Computed values

Q: What does PBE+U give for orthorhombic potassium europium zinc antimonide K₂EuZnSb₂ (Pmc2₁)?
A: The heat of formation is -0.6 eV per atom.

Task: estimate the DFT-PBE result for Ba2HfO4 (I4/mmm) (remark: without LO-TO splitting).
Answer: highest Γ-point phonon frequency 523 cm-1

Task: estimate the PET-OMAD-S (machine-learned potential) result for rhombohedral Ge₉Sn (R3m).
Answer: heat of formation 0.0 eV per atom

Q: What does PET-OMat-S (machine-learned potential) give for orthorhombic W-Mo compound WMo (Cmmm) ((010) biaxial strain, ε_∥ = +2%, ε_⊥ = 0) (remark: without LO-TO splitting)?
A: The highest Γ-point phonon frequency is 219 cm-1.

Task: estimate the DFT-r2SCAN result for alpha-PbO2-type MgH₂ (Pbcn starting configuration) (remark: without LO-TO splitting).
Answer: highest Γ-point phonon frequency 1493 cm-1

Q: What does DFT-PBEsol give for CsCl-type TiZn ((001) biaxial strain, ε_∥ = +1.6%, ε_⊥ = 0)?
A: The strain energy E_s is 5.334 meV per atom and the mean in-plane stress σ_∥ (positive = tensile) is 4.003 GPa.

Task: estimate the BLYP result for tetragonal barium titanium manganese oxide Ba₂TiMnO₆ (P4/mmm) (same cell size and shape as Ba₂ZrMnO₆).
Answer: density of states at the Fermi level 0.196 states/eV per atom, spin polarisation near the Fermi level 57.92 % and largest local spin magnetic moment μ_spin 2.752 μB

Task: estimate the DFT (LDA) result for 1T-HfSe₂ (P-3m1) (+3% biaxial strain parallel to (0001)).
Answer: strain energy E_s 18.95 meV per atom and mean in-plane stress σ_∥ (positive = tensile) 4.134 GPa

Q: What does DFT-PBEsol give for monoclinic titanium molybdenum germanide TiMoGe₄ (P2/c)?
A: The heat of formation is -0.3 eV per atom.

Q: What does Stillinger-Weber (force field) give for tetragonal Hg₅Se₄Te (I-4m2) (ε = +2% along [001], all other strain components zero)?
A: The lowest optical phonon frequency at Γ (imaginary shown as negative) is 32.85 cm-1.

Task: estimate the PBE+D3(BJ) result for trigonal Se (P3₁21) (pressure: 1.5 GPa).
Answer: a 3.937 Å, unit-cell parameter c 5.148 Å, density 5.692 g/cm³, nearest-neighbor distance averaged over all atoms 2.455 Å and average distance from the Se site to its 6 nearest neighbors 2.879 Å
In experiments on Se (P3121) at ambient pressure, a = 4.35, c = 4.95 Å (286 K). In experiments on Se (phase not stated) at ambient pressure, the density is 4.79 g/cm³ (one of several solid forms).

Q: What does GW (G0W0 from PBE) give for tetragonal potassium sodium aluminum telluride KNaAl₂Te₄ (I422)?
A: The calculated bandgap is 2.4 eV.

Q: What does PBE+D3(BJ) give for monoclinic La₄AgAuCu₂Se₈ (P2) (ε = +3% along [010], all other strain components zero)?
A: The calculated bandgap is 1.1 eV.

Q: What does DFT-PBE give for SrHfSb6 (Cm) (at 3 GPa)?
A: The atomic volume is 27 Å3/atom.

Q: What does revPBE give for a free-standing 2D crystal of lead selenide PbSe (uniaxial ΔL/L_0 = +1% along the in-plane direction orthogonal to a shortest lattice vector)?
A: The CBM effective mass is 0.12 m₀.

Q: What does DFT-PBEsol give for rhombohedral Sr-Sm compound SrSm (R-3m) (same cell size and shape as CaSm)?
A: The calculated bandgap is 0.0 eV.

Task: estimate the PET-OMat-S (machine-learned potential) result for monoclinic tungsten hafnium silicide W₂HfSi₆ (C2/m).
Answer: atomic volume 15 Å3/atom

Task: estimate the DFT-PBE result for a sheet of VS2.
Answer: IP 5.9 eV

Q: What does PBE+D3(BJ) give for Se3As2S11 (P-1) (-1.6% uniaxial strain along [001])?
A: The orientationally averaged effective hole mass (harmonic average) is 1.096 m₀, the strain energy E_s is 0.701 meV per atom and the uniaxial tensile stress (negative in compression) is -0.578 GPa.

Task: estimate the optB86b-vdW result for hexagonal tantalum niobium carbide Ta₂Nb₃C₅ (P-6m2) (remark: doubtful: it includes the strain energy of another functional's geometry).
Answer: heat of formation -0.3 eV per atom

Task: estimate the MACE-MPA-0+D3(BJ) (machine-learned potential) result for monoclinic Ga₂Al₂GeO₈ (C2/m) (ε = +2% along [001], all other strain components zero).
Answer: strain energy E_s 4.346 meV per atom and uniaxial tensile stress (negative in compression) 6.601 GPa

Task: estimate the DFT-PBE result for the gallium arsenide GaAs (same cell size and shape as GaP).
Answer: B_0 107 GPa
When unstrained GaAs (zincblende, F-43m) is measured, the bulk modulus is 74.8 GPa.

Task: estimate the PET-OMAD-S+D3(BJ) (machine-learned potential) result for trigonal calcium beryllium arsenide CaBe₂As₂ (P-3m1) (+1% axial strain in the [0001] direction) (remark: without LO-TO splitting).
Answer: highest Γ-point phonon frequency 479 cm-1

Q: What does DFT-PBEsol give for orthorhombic TaW₂CN₂ (Amm2) (same cell size and shape as VW₂CN₂)?
A: The density of states N(E) averaged over approximately E_F ± 0.2 eV is 0.306 states/eV per atom.